{"formula": "YSc2InN4", "sg": "I-4m2", "xc": "optB88-vdW", "calculated band gap [eV]": 0.78}
{"formula": "IrNiGe4", "sg": "P4/mmm", "xc": "LDA", "calculated band gap [eV]": 0.00}
{"formula": "ordered Ga0.75Al0.25As0.5Sb0.5", "sg": "R3m", "case": "uniaxial ε_[1-100] = +2%, ε_⊥ = 0", "xc": "LDA", "calculated band gap [eV]": 0.00}
{"formula": "Y3Sc2InN6", "sg": "Cmmm", "xc": "HSE06", "calculated band gap [eV]": 1.47}
{"formula": "KLiTlSb", "sg": "R3m", "xc": "HSE06", "calculated band gap [eV]": 0.61}
{"formula": "VPd3", "sg": "P4/mmm", "xc": "LDA (VWN)", "calculated band gap [eV]": 0.00}
{"formula": "Ag2Zn", "sg": "I4/mmm", "xc": "HSE06", "calculated band gap [eV]": 0.00}
{"formula": "WReS3Te", "sg": "P3m1", "xc": "HSE06+D3(BJ)", "calculated band gap [eV]": 0.00}